Calculated properties

## La1 Ni1 Sb1 (space group No. 194), compare: mixture
BEEF-vdW against the same mixture relaxed again results
ΔE vs. competing-phase mixture (BEEF-vdW): -30 meV per atom

## half-Heusler FeTiTe, compare: mixture
BEEF-vdW against the same mixture relaxed again results
ΔE vs. competing-phase mixture (BEEF-vdW): 44 meV per atom

## Cd1 Sn4 Te5 (space group No. 87), compare: mixture
BEEF-vdW against the same mixture relaxed again results
ΔE vs. competing-phase mixture (BEEF-vdW): 37 meV per atom

## Ag9 Li3 Te2 (space group No. 147), compare: mixture
BEEF-vdW against the same mixture relaxed again results
ΔE vs. competing-phase mixture (BEEF-vdW): 51 meV per atom

## PrC12Br2 (space group C2/m), compare: mixture
BEEF-vdW against the same mixture relaxed again results
ΔE vs. competing-phase mixture (BEEF-vdW): 46 meV per atom

## FrRb11(OCN)11(SeCN) (space group P1), compare: mixture
BEEF-vdW against the same mixture relaxed again results
remark: relaxed again to a volume 11% larger than its try's
ΔE vs. competing-phase mixture (BEEF-vdW): -12 meV per atom

## B7 Cl1 Cu16 In8 Pb1 Se31 (space group No. 1), compare: mixture
BEEF-vdW against the same mixture relaxed again results
ΔE vs. competing-phase mixture (BEEF-vdW): 75 meV per atom

## Ge4 Nb5 (space group No. 1), compare: mixture
BEEF-vdW against the same mixture relaxed again results
ΔE vs. competing-phase mixture (BEEF-vdW): 95 meV per atom

## O9 Sc4 Sr3 (space group No. 146), compare: mixture
BEEF-vdW against the same mixture relaxed again results
ΔE vs. competing-phase mixture (BEEF-vdW): 20 meV per atom

## Ag1 Ca3 Pd12 (space group No. 229), compare: mixture
BEEF-vdW against the same mixture relaxed again results
ΔE vs. competing-phase mixture (BEEF-vdW): 21 meV per atom

## As1 Ga1 Hf2 S1 Se1 (space group No. 115), compare: mixture
BEEF-vdW against the same mixture relaxed again results
ΔE vs. competing-phase mixture (BEEF-vdW): 64 meV per atom

## Nd1 Os1 Si3 (space group No. 107), compare: mixture
BEEF-vdW against the same mixture relaxed again results
ΔE vs. competing-phase mixture (BEEF-vdW): 3 meV per atom

## Be1 Pt8 (space group No. 139), compare: mixture
BEEF-vdW against the same mixture results
ΔE vs. competing-phase mixture (BEEF-vdW): 68 meV per atom

## Ca3 Ga1 (space group No. 62), compare: mixture
BEEF-vdW against the same mixture relaxed again results
ΔE vs. competing-phase mixture (BEEF-vdW): 20 meV per atom